Crystal  Space group  Theory  Bulk modulus B_0 [GPa]
ScHf5S8  C2/m, #12  r2SCAN meta-GGA  103
KZr5Se6  P-6m2, #187  r2SCAN meta-GGA  91
GaRuO4  P21/c, #14  r2SCAN+rVV10  231
LuInF6  R-3, #148  r2SCAN meta-GGA  8
Y8Ir  P-3m1, #164  GGA-PBEsol  41
NaGaSe2  I-42d  r2SCAN meta-GGA  31
Ni3CuGe4  Pm, #6  r2SCAN meta-GGA  106
Al2Ge5O13  C2/c, #15  r2SCAN+rVV10  257
MgSi(BO3)2  R-3, #148  r2SCAN meta-GGA  179
Ni4Zn2GaGe  P4/mmm, #123  r2SCAN meta-GGA  176
Ni3Pt6InSn2Sb6  P-62m, #189  r2SCAN meta-GGA  136
Li6BaCa3P2N8  P-3m1, #164  r2SCAN meta-GGA  76
AgPN2  I-42d  r2SCAN meta-GGA  198
La2SeS2  Pnma, #62  r2SCAN meta-GGA  71
Cs2TaNiAs2  P-4m2, #115  r2SCAN+rVV10  17
Ni20Sn2GeB6  Fm-3m, #225  r2SCAN meta-GGA  232